Compound & System & Functional & Remark & Result \\
\hline
amorphous In-Ga oxide (In:Ga = 1:1) & O atom (bonded to 2 In and 2 Ga at 1.91 to 2.29 Å), defect-free, quenched sample 1 & r2SCAN meta-GGA & such values missed their lab check; a learned potential made the glass & ¹⁷O quadrupolar coupling constant C_Q -2.71 MHz; asymmetry parameter η of the electric field gradient tensor 0.48 \\
Ga₂O₃ (amorphous) & O atom (bonded to 3 Ga; 3.17 Å from the defect) at interstitial H (charge +1; as a hydroxyl; nearest metals Ga at 2.3 Å, Ga at 2.3 Å, Ga at 2.8 Å, Ga at 2.8 Å and Ga at 3.2 Å) & LAK on r2SCAN geometries & such values missed their lab check; a learned potential made the glass & ¹⁷O quadrupolar coupling constant C_Q 5.26 MHz \\
InGaZnO₄ (amorphous) & O atom (bonded to 2 Ga and 1 Zn; 3.67 Å from the defect) at interstitial H (charge -1; as a hydroxyl; nearest metals Ga at 2.2 Å, Zn at 2.3 Å, Ga at 2.7 Å, Ga at 2.7 Å and In at 3.0 Å) & LAK on r2SCAN geometries & such values missed their lab check; a learned potential made the glass; metals trap two of the electrons, and in HSE06 such forms are almost never as stable as charge +1 & ¹⁷O quadrupolar coupling constant C_Q 3.94 MHz \\
amorphous InGaZnO_x (In/Ga/Zn molar ratio 2/2/1) & O atom (bonded to 1 In, 1 Ga and 1 Zn at 1.84 to 2.06 Å), defect-free, melt-quenched sample 6 & r2SCAN meta-GGA & such values missed their lab check; a learned potential made the glass & ¹⁷O quadrupolar coupling constant C_Q 4.77 MHz; asymmetry parameter η of the electric field gradient tensor 0.56 \\
amorphous In-Ga-Zn oxide (In:Ga:Zn = 3:1:2) & O atom (bonded to 3 In at 2.05 to 2.15 Å), defect-free, quenched sample 5 & r2SCAN with semicore states & such values missed their lab check; a learned potential made the glass & ¹⁷O quadrupolar coupling constant C_Q 5.60 MHz \\
amorphous InGaZnO_x (In/Ga/Zn molar ratio 4/1/1) & O atom (bonded to 4 In; 3.39 Å from the defect) at an O vacancy holding one H (charge +1; as H on metal; the missing O was bonded to 1 In and 2 Ga; nearest metals Ga at 1.8 Å, In at 2.3 Å, Ga at 2.7 Å, In at 3.6 Å and In at 3.6 Å) & r2SCAN meta-GGA & such values missed their lab check; a learned potential made the glass & ¹⁷O quadrupolar coupling constant C_Q -3.40 MHz; asymmetry parameter η of the electric field gradient tensor 0.70 \\
amorphous InGaZnO_x (In/Ga/Zn molar ratio 2/1/1) & O atom (bonded to 3 In and 1 Zn; 3.13 Å from the defect) at interstitial H (charge -1; as H on metal; nearest metals Zn at 1.7 Å, In at 2.0 Å, Ga at 2.7 Å, In at 3.2 Å and In at 3.3 Å) & HSE06 on r2SCAN geometries & such values missed their lab check; a learned potential made the glass; usually not the lowest form at this charge & ¹⁷O quadrupolar coupling constant C_Q 1.83 MHz \\
amorphous In-Ga-O with In:Ga = 2:1 & O atom (bonded to 3 In and 1 Ga; 3.22 Å from the defect) at an O vacancy (charge +2; the missing O was bonded to 1 In and 2 Ga; nearest metals Ga at 2.1 Å, In at 2.4 Å, Ga at 2.6 Å, In at 3.3 Å and In at 3.3 Å) & r2SCAN meta-GGA & such values missed their lab check; a learned potential made the glass & ¹⁷O quadrupolar coupling constant C_Q -2.08 MHz; asymmetry parameter η of the electric field gradient tensor 0.66 \\
amorphous In-Ga-Zn oxide (In:Ga:Zn = 4:2:3) & O atom (bonded to 2 In and 2 Zn at 2.02 to 2.12 Å), defect-free, quenched sample 1 & HSE06 on r2SCAN geometries & such values missed their lab check; a learned potential made the glass & ¹⁷O quadrupolar coupling constant C_Q 2.45 MHz \\
amorphous In-Zn-O with In:Zn = 1:5 & O atom (bonded to 5 Zn; 3.56 Å from the defect) at interstitial H (charge +1; as a hydroxyl; nearest metals Zn at 2.4 Å, Zn at 2.5 Å, Zn at 2.5 Å, Zn at 2.6 Å and Zn at 2.7 Å) & LAK on r2SCAN geometries & such values missed their lab check; a learned potential made the glass; includes a lasting rearrangement of the glass & ¹⁷O quadrupolar coupling constant C_Q 1.37 MHz \\
amorphous In-Ga-O with In:Ga = 3:1 & O atom (bonded to 2 In and 1 Ga; 2.53 Å from the defect) at an O vacancy holding two H (charge 0; as two H on metals; the missing O was bonded to 1 In and 2 Ga; nearest metals Ga at 1.9 Å, Ga at 2.0 Å, In at 2.3 Å, In at 3.2 Å and Ga at 3.2 Å) & r2SCAN meta-GGA & such values missed their lab check; a learned potential made the glass & ¹⁷O quadrupolar coupling constant C_Q 5.30 MHz; asymmetry parameter η of the electric field gradient tensor 0.37 \\
amorphous InGaZnO_x (In/Ga/Zn molar ratio 1/3/6) & O atom (bonded to 1 Ga and 2 Zn at 1.78 to 1.97 Å), defect-free, melt-quenched sample 2 & r2SCAN with semicore states & such values missed their lab check; a learned potential made the glass & ¹⁷O quadrupolar coupling constant C_Q 4.74 MHz \\
amorphous In-Ga-Zn oxide (In:Ga:Zn = 5:1:6) & O atom (bonded to 1 In, 1 Ga and 2 Zn; 3.15 Å from the defect) at interstitial H (charge -1; as a hydroxyl; nearest metals Zn at 2.4 Å, Zn at 2.5 Å, In at 2.5 Å, Zn at 2.5 Å and In at 2.9 Å) & HSE06 on r2SCAN geometries & such values missed their lab check; a learned potential made the glass; metals trap two of the electrons, and in HSE06 such forms are almost never as stable as charge +1; includes a lasting rearrangement of the glass & ¹⁷O quadrupolar coupling constant C_Q -2.39 MHz \\
amorphous InGaZnO_x (In/Ga/Zn molar ratio 1/3/2) & O atom (bonded to 3 Ga; to 2 Ga and 1 Zn without the defect; 1.64 Å from the defect) at an O vacancy (charge +2; the missing O was bonded to 3 Ga; nearest metals Ga at 1.7 Å, Ga at 1.9 Å, Zn at 3.1 Å, Zn at 3.3 Å and Ga at 3.4 Å) & r2SCAN meta-GGA & such values missed their lab check; a learned potential made the glass; includes a lasting rearrangement of the glass & ¹⁷O quadrupolar coupling constant C_Q 6.16 MHz; asymmetry parameter η of the electric field gradient tensor 0.31 \\
amorphous Ga-Zn-O with Ga:Zn = 1:1 & O atom (bonded to 2 Ga and 1 Zn; 3.95 Å from the defect) at an O vacancy holding one H (charge +1; as H on metal; the missing O was bonded to 3 Ga; nearest metals Ga at 1.7 Å, Ga at 2.0 Å, Ga at 2.7 Å, Zn at 3.2 Å and Zn at 3.2 Å) & HSE06 on r2SCAN geometries & such values missed their lab check; a learned potential made the glass; the sign means little, as η is near 1 & ¹⁷O quadrupolar coupling constant C_Q 4.84 MHz \\
amorphous In-Zn-O with In:Zn = 1:3 & O atom (bonded to 1 In and 3 Zn; 3.36 Å from the defect) at an O vacancy (charge 0; the missing O was bonded to 1 In and 3 Zn; nearest metals Zn at 1.7 Å, Zn at 1.8 Å, In at 2.0 Å, Zn at 2.4 Å and In at 3.3 Å) & r2SCAN meta-GGA & such values missed their lab check; a learned potential made the glass & ¹⁷O quadrupolar coupling constant C_Q -2.66 MHz; asymmetry parameter η of the electric field gradient tensor 0.45 \\